Calculated properties

According to r²SCAN+rVV10, an As substitutional on Si (As_Si) (site 2 of 5) in GeSi₅ in P-6m2 (1 in 40) (remark: doubtful) has a net spin magnetisation per cell of 0.000 μ_B and a maximum site-projected spin moment of 0.000 μ_B.
At the r2SCAN level, a (11-20)-oriented surface of ordered YAs₀.₅Sb₀.₅ in P6₃/mmc (8.3 Å film) shows a VBM depth below vacuum of 4.0 eV.
According to PBEsol, a (1 0 0)-oriented surface of BaPd₂P₄ in I4/mmm (6.8 Å film) has a surface energy of 0.7 J/m^2.
At the r²SCAN+SOC level, the (110) surface of GeSiC in I41md (4.7 Å film) (remark: doubtful: it includes the strain energy of another functional's geometry) shows a surface energy of 1.1 J/m^2.
According to SevenNet-l3i5 (machine-learned potential), a neutral Ba interstitial (Baᵢ) in BaRuSbO₆ in P312 (27-atom cell, from the pure elements) has an E_form of -2.7 eV.
At the r²SCAN+rVV10 level, a Mg substitutional on Ag (Mg_Ag) (next to 12 Ag) in NiAg₇ in Fm-3m (1 in 28) shows a mean density of states in a window of roughly ±0.4 eV centred on E_F of 0.337 states/eV per atom.
According to PBEsol+DMFT, HfMnCu₄Ga₂ in P4/mmm has a largest long-lived d-shell local moment in the paramagnetic state of 3.554 μ_B and a maximum instantaneous local moment of a d shell of 3.688 μ_B.
At the PBEsol level, ordered Hf₂Sb₀.₂₅As₀.₇₅ in Amm2 shows an atomic volume of 19 Å3/atom.
At the optPBE-vdW level, Ti₂V₂Ir in I4/mmm (remark: doubtful: it includes the strain energy of another functional's geometry) shows an E_form of -0.5 eV per atom.
At the r2SCAN level, Pd₂AuBi₄ in R-3m shows an E_form of -0.2 eV per atom.
At the HSE06 level, ordered Cd₀.₂Hg₀.₂Zn₀.₆S in Pm (remark: doubtful: it includes the strain energy of another functional's geometry) shows a mixing energy relative to Hg₂Zn₃S₅ and Cd₂Zn₃S₅ in the R3m structure of -0.467 meV/atom.
At the PBEsol level, a Li substitutional on Cu (Li_Cu) (14-fold site) in Cu₁₇In₂ in R-3m (1 in 34) shows a mean density of states in a window of roughly ±0.4 eV centred on E_F of 0.346 states/eV per atom.